HSE06+D3 gives bcc K an elastic constant C33 of 5.0 GPa, an elastic constant C44 of 3.3 GPa and an elastic constant C66 of 3.3 GPa. When it is measured, the C44 is 1.9 GPa (cubic, single crystal, 298 K, adiabatic).
MS2 gives ErPdBi (F-43m) an elastic constant C33 of 150 GPa, an elastic constant C44 of 46.9 GPa and an elastic constant C66 of 46.9 GPa.
revPBE predicts that V2AlC MAX phase (P63/mmc) has an elastic constant C33 of 312 GPa, an elastic constant C44 of 144 GPa and an elastic constant C66 of 129 GPa.
LAK predicts that cubic Laves phase Mo₂Zr has an elastic constant C33 of 252 GPa, an elastic constant C44 of 67.2 GPa and an elastic constant C66 of 67.2 GPa.
r2SCAN meta-GGA gives eta′-Sn₅Cu₆ an elastic constant C33 of 150 GPa, an elastic constant C44 of 39.0 GPa and an elastic constant C66 of 44.1 GPa.
revTPSS gives antifluorite Be2B (Fm-3m) an elastic constant C33 of 264 GPa, an elastic constant C44 of 134 GPa and an elastic constant C66 of 134 GPa.
rVV10 gives Al2SiO4(OH)2 (Pnma) an elastic constant C33 of 266 GPa, an elastic constant C44 of 103 GPa and an elastic constant C66 of 92.4 GPa.
PBE+D3 predicts that EuO (Fm-3m) has an elastic constant C33 of 222 GPa, an elastic constant C44 of 55.9 GPa and an elastic constant C66 of 55.9 GPa. Experimentally, it has a C44 of 54.2 GPa (78 K).